First-principles data

r²SCAN+rVV10 run on RuNi₆Al (#123) finished: density of states within about 0.2 eV of the Fermi level = 0.689 states/eV per atom, spin polarisation near the Fermi level = -44.28 %, largest spin moment on one atom = 1.772 μB
revTPSS run on Sn3Ge2 (P4/mbm), +0.5% uniaxial strain along [110] finished: density of states within about 0.2 eV of the Fermi level = 0.479 states/eV per atom
AM05 run on CoPd (#12) finished: density of states within about 0.2 eV of the Fermi level = 1.226 states/eV per atom, mean Fermi velocity = 2.605 10⁵ m/s, spin polarisation near the Fermi level = -78.37 %, largest spin moment on one atom = 1.913 μB; vs experimental value: CoPd (phase not stated): ordered moment 1.97 μB (for Co, neutron diffraction)
DFT (LDA) run on Pb₂TaSnO₆ (#123) finished: density of states within about 0.2 eV of the Fermi level = 0.295 states/eV per atom
DFT (r2SCAN) run on Ge₄Si₃C (#156) finished: density of states within about 0.2 eV of the Fermi level = 0.078 states/eV per atom
rev-vdW-DF2 run on NbVN₂ (#51), +1% biaxial strain in the (010) plane finished: density of states within about 0.2 eV of the Fermi level = 0.306 states/eV per atom
DFT (r2SCAN) run on SnMoTe₄ (#10) finished: density of states within about 0.2 eV of the Fermi level = 0.615 states/eV per atom
DFT (LDA) run on HfN (#225), on the lattice of NbN finished: density of states within about 0.2 eV of the Fermi level = 0.264 states/eV per atom, mean Fermi velocity = 12.21 10⁵ m/s
r²SCAN+rVV10 run on Pb₂Pd (#139) finished: density of states within about 0.2 eV of the Fermi level = 0.580 states/eV per atom, mean Fermi velocity = 7.898 10⁵ m/s
TPSS run on TiAlSb₂ (#115) finished: density of states within about 0.2 eV of the Fermi level = 0.813 states/eV per atom, mean Fermi velocity = 1.697 10⁵ m/s, spin polarisation near the Fermi level = 96.96 %, largest spin moment on one atom = 0.874 μB
rev-vdW-DF2 run on TlGaSb2 (P4/mmm), on the lattice of TlGaBi2 (remark: doubtful: the k-mesh, or the interpolation on it, may be too coarse) finished: density of states within about 0.2 eV of the Fermi level = 0.436 states/eV per atom, mean Fermi velocity = 6.670 10⁵ m/s
PBE+rVV10L run on HfTiMo₂C₄ (#12), -2% uniaxial strain along [010] finished: density of states within about 0.2 eV of the Fermi level = 0.290 states/eV per atom